PBE+D3 predicts that the (10-10) surface of In in P63/mmc (8.7 Å film) has a surface energy of 0.47 J/m². Experimentally, In (I4/mmm) has a mean surface energy of 0.6 J/m².
RPBE gives a (0001) slab of K3P (potassium phosphide) in P63/mmc, No. 194 (19.4 Å film) an electron affinity of 1.54 eV.
r2SCAN gives the (11-20) surface of Sr2N in R-3m (5.7 Å film) a work function of 2.23 eV.
r2SCAN predicts that a ferroelectric sodium nitrite(010) slab (8.2 Å film) (remark: doubtful: it includes the strain energy of another functional's geometry) has a surface energy of 0.41 J/m².
PBE predicts that a neutral P-on-In antisite (site 4 of 4) in In4AlP4As in Cm (30-atom cell, from the pure elements) (remark: doubtful: it includes the strain energy of another functional's geometry) has a formation energy of 1.74 eV.
PW91 predicts that an anatase hafnia(001) slab (7.9 Å film) has an ionization potential of 5.96 eV.
TPSS gives a sheet of AlB3N4 an ionization potential of 5.57 eV.
HSE06 gives an As1 Cl1 Mg2(11-20) slab in R3m, No. 160 (4.4 Å film) a calculated smallest direct gap of 2.643 eV.